{"compound": "RbScS₂", "space_group": "R-3m", "method": "the relaxation of a second structure type (r²SCAN)", "ΔEg (DFT) on going to the chalcopyrite phase [eV]": 1.27, "volume difference of the chalcopyrite polymorph relative to the original structure [%]": 29.0}
{"compound": "RbScSe₂", "space_group": "R-3m", "method": "the relaxation of a second structure type (r²SCAN)", "ΔEg (DFT) on going to the chalcopyrite phase [eV]": 1.25, "volume difference of the chalcopyrite polymorph relative to the original structure [%]": 27.8}
{"compound": "delafossite CuGaO2", "space_group": "R-3m", "method": "the relaxation of a second structure type (r²SCAN)", "ΔEg (DFT) on going to the chalcopyrite phase [eV]": -1.30, "volume difference of the chalcopyrite polymorph relative to the original structure [%]": 7.7}
{"compound": "AuGaO2", "space_group": "R-3m", "method": "the relaxation of a second structure type (r²SCAN)", "ΔEg (DFT) on going to the chalcopyrite phase [eV]": -0.24, "volume difference of the chalcopyrite polymorph relative to the original structure [%]": 14.4}